formula  space group  system  method  result
hexagonal PbCuLa  P63mc, hexagonal  (10-10) plane strained biaxially by -0.75%  HSE  mean density of states in a window of roughly ±0.2 eV centred on EF 0.138 states/eV per atom; strain energy 1.042 meV/atom; average in-plane normal stress (+ tensile, − compressive) -0.870 GPa
cubic Au3V  Pm-3m, cubic  -  HSE  mean density of states in a window of roughly ±0.2 eV centred on EF 0.353 states/eV per atom; spin polarisation near the Fermi level 7.33 %; C11 163.6 GPa; C12 112.6 GPa; C44 40.56 GPa; maximum spin magnetic moment on a single atom 2.739 μB